Simulation summary

crystal; space group; functional; result
Rb2Ni2PdS4; Fmmm; DFT (r2SCAN); "avg. Bader vol. (Rb) 27.6 Å3; avg. Bader vol. (Ni) 13.6 Å3; avg. Bader vol. (Pd) 19.6 Å3; avg. Bader vol. (S) 26.6 Å3"
Ra2AgO3; Immm; DFT (r2SCAN); "avg. Bader vol. (Ag) 18.4 Å3; avg. Bader vol. (Ra) 27.3 Å3; avg. Bader vol. (O) 14.9 Å3"
ZnPtSc; Cmcm, No. 63; DFT (r2SCAN); "avg. Bader vol. (Sc) 10.8 Å3; avg. Bader vol. (Pt) 26.0 Å3; avg. Bader vol. (Zn) 14.5 Å3"
GaMn2Y6; Immm, No. 71; DFT (r2SCAN); "avg. Bader vol. (Y) 22.6 Å3; avg. Bader vol. (Mn) 31.9 Å3; avg. Bader vol. (Ga) 40.6 Å3"